First-principles data

Na3Ag2AuF6 in C2/m / HSE (remark: doubtful: it includes the strain energy of another functional's geometry) / E_mix (ref. NaAgF2 and NaAuF2, both C2/m): -13.87 meV atom⁻¹